With PBEsol, we obtain for α-PbO2-type TiO2 with 1 Ce for Ti in 16 formula units (stress-free) (remark: the same calculation in r2SCAN+rVV10 missed its lab check; the rutile cell can't hold a distortion that may lower it; these methods wrongly put other TiO2 phases below rutile; the α-PbO2-type cell's phonons weren't tested) a total energy with respect to the rutile phase of -42.0 meV per formula unit.
With r²SCAN+rVV10, we obtain for anatase TiO2 with 4 Mg for Ti and 8 Sb for Ti in 12 formula units (lowest arrangement found, stress-free) (remark: this method missed its lab check; these methods wrongly put other TiO2 phases below rutile) a total energy with respect to the rutile phase of 403.5 meV per formula unit.
With LDA, we obtain for indium-doped TiO2 anatase (2 In in place of titanium and 1 vacant oxygen site in 16 formula units) (most favorable arrangement found, no external stress) (remark: the same calculation in r2SCAN+rVV10 missed its lab check; the rutile cell can't hold a distortion that may lower it; these methods wrongly put other TiO2 phases below rutile) a total energy with respect to the rutile phase of -6.0 meV per formula unit.
Calculations on an anatase TiO2 supercell of 16 formula units with 1 P substituting for Ti and 1 N for O (most favorable arrangement found, no external stress) with PBEsol (remark: the same calculation in r2SCAN+rVV10 missed its lab check; the rutile cell is partly reconstructed; the rutile cell can't hold a distortion that may lower it; these methods wrongly put other TiO2 phases below rutile) yield a total energy with respect to the rutile phase of -64.1 meV per formula unit.